Simulation summary

La2SSe2 in P-6m2, (11-20) surface, 9.3 Å film by PBEsol → calculated band gap Eg 1.0 eV
ordered Sn0.25Si0.25Ge0.5O2 in Pmmm by HSE06 → calculated band gap Eg 3.5 eV
zinc-blende AlAs in F-43m, (110) surface, 10.1 Å film by LDA → calculated band gap Eg 0.7 eV; vs measured: bulk AlAs (cubic, F-43m): band gap = 2.16 eV (indirect)
LiPbOI in C2/m, (010) slab, 4.1 Å thick film by HSE06@PBE → calculated band gap Eg 4.1 eV
WMoO6 in Pm, sheet, 1 layer by PBE0@PBE → calculated band gap Eg 3.4 eV
Pb4CdSTe4 in R3m, (11-20) slab, 8.8 Å thick film by SCAN → calculated band gap Eg 1.2 eV
chalcopyrite silver gallium sulfide in I-42d, (110) slab, 4.1 Å thick film by rSCAN → calculated band gap Eg 2.8 eV; vs measured: bulk AgGaS2 (chalcopyrite, I-42d): band gap = 2.64 eV (298 K, direct)
ordered Sn0.25Ge0.25Si0.5O2 in C2 by HSE06 → calculated band gap Eg 5.2 eV
PdAg3 in I4/mmm, (100) slab, 6.2 Å thick film by revPBE → calculated band gap Eg 0.0 eV
HfMoCN in P3m1, (11-20) surface, 7.4 Å film by r²SCAN → calculated band gap Eg 0.0 eV
ZnWO4 (zinc tungstate) in P2/c, (010) slab, 11.4 Å thick film by MS2 → calculated band gap Eg 3.1 eV
InS (indium monosulfide), sheet by PBEsol → calculated band gap Eg 1.6 eV
MgHg2Te3 in I-4m2 by PBE+D3 → calculated band gap Eg 0.6 eV
ordered Ga0.5Al0.5N in P3m1 by HSE06@PBE → calculated band gap Eg 4.2 eV
ordered Pt2Ge0.5Si0.5 in C2/m by PBEsol → calculated band gap Eg 0.0 eV
SnPtS2Se2 in P2/m, sheet, 2L by LDA → calculated band gap Eg 0.6 eV